Q: What does r2SCAN give for CdSe (F-43m) (pure shear stress on the (111) plane in the [1-10] direction) (remark: this method missed its lab check)?
A: The theoretical strength in shear τ<sub>th</sub> (first local maximum of the Cauchy stress) is 2.15 GPa and the τ<sub>ideal</sub>/G is 0.199.

Task: estimate the B3LYP-D4/C-PCM result for the fourth intermediate in the aqueous cleavage of the Si-O bond of SiF3-OSi(OH)3 (a cluster model of SiO2) by H3PO4 (4 further explicit waters, etchant at 1 mol/L, associative path; at this point: adduct).
Answer: Si(central)–O(leaving) bond length 2.012 Å

Q: What does r²SCAN+rVV10 + harmonic transition-state theory on rescaled rev-vdW-DF2 geometries and vibrations give for outward hopping of atomic F at the Pd(111) facet (1.7 F atoms/nm², from the most stable site 2.15–4.3 Å below the surface to the most stable surface site) (remark: not checked against measurements; a host atom moved far off its site; the saddle leads to a state with a displaced host atom)?
A: The lg(k/s⁻¹) at 200 °C is 3.3, the lg(k/s⁻¹) at 300 °C is 4.9 and the lg(k/s⁻¹) at 400 °C is 6.0.

Q: What does ωB97M-V/SMD//B3LYP-D4 give for the cleavage of the Ge–Ge bond in the Ge cluster model GeH<sub>2</sub>(GeH<sub>3</sub>)-GeH<sub>3</sub> by aqueous OH⁻ (4 extra explicit H2O, [etchant] = 1 M, direct route, no adduct) (remark: this method missed its lab check)?
A: The G(reactant complex) − G(separated reactants) at 25 °C is 27.0 kJ mol⁻¹, the Gibbs energy at 25 °C of transition state 1 (Ge–O formation with Ge–Ge scission) with respect to the infinitely separated reactants is 96.3 kJ mol⁻¹, the Gibbs free energy change from the separated reactants to the bond-cleaved intermediate bearing a new group on the central atom at 25 °C is 82.7 kJ mol⁻¹, the Gibbs energy ΔG of transition state 2 (transfer of hydrogen) relative to the infinitely separated reactants at 25 °C is 109.4 kJ mol⁻¹ and the product-complex free energy at 25 °C, referenced to the free reactants is 34.1 kJ mol⁻¹.